DFT results

When LiPd2Sn intermetallic [Fm-3m] is calculated with WC, the DOS within ~0.2 eV of E_F is 0.403 states/eV per atom and the mean Fermi speed is 8.595 10⁵ m/s.

We ran DFT-LDA on CdAu2SiSeS2Te [Cm] (remark: doubtful: it relaxed to a cell whose proportions differ from the given one's by over 8%) and found that its excess enthalpy over a mechanical mixture of Cm Au2CdSiS3Te and Cm Au2CdSiSe3Te is 2.520 meV per atom.

When niobium tin platinum telluride (NbSn2PtTe8) [P2/m] is calculated with HSE06+D3(BJ), the formation energy from the elements is -0.24 eV per atom.

We ran DFT-LDA on NiAlH6 [R-3] and found that its theoretical band gap is 0.00 eV.

We ran HSE06 hybrid DFT on stannite SnZnAg2S4 (biaxial ε_∥ = -1%, (110) plane) and found that its lattice strain Δd/d_0 of the (110) planes is 0.893 %.

We ran HSE06 hybrid DFT on Nb2W5 [R-3m] and found that its average volume per atom is 16.3 Å³/atom.

We ran DFT (PBEsol) on CuAl2-type CuIn2 [I4/mcm] and found that its DOS within ~0.2 eV of E_F is 0.363 states/eV per atom.

When SrCa3O4 [P-43m] is calculated with r2SCAN+D4, the mean clamped-ion dielectric constant is 3.120, the long-wavelength index of refraction (isotropic average) is 1.766 and the birefringence n_∥ − n_⊥ relative to the optic axis is 0.000.

When PbCs2Cl2At2 [I4/mmm] (external pressure of 6 GPa) is calculated with rSCAN, the average volume per atom is 36.3 Å³/atom.

We ran optB88-vdW on ordered In0.25Ga0.75P0.5As0.5 [P3m1] (external pressure of 1 GPa) and found that its average volume per atom is 23.6 Å³/atom.

When molybdenum chloride (MoCl6) [P-31m] is calculated with PET-OMAD-S+D3(BJ) (machine-learned potential) (remark: without LO-TO splitting), the highest optical phonon frequency at Γ is 390 cm^-1.

When NbTaV intermetallic [Imma] is calculated with DFT (PBEsol), the longitudinal wave speed c_L in a polycrystal is 4.942 km/s, the polycrystalline transverse sound velocity is 2.185 km/s and the θ_D from the mean sound velocity is 287.9 K.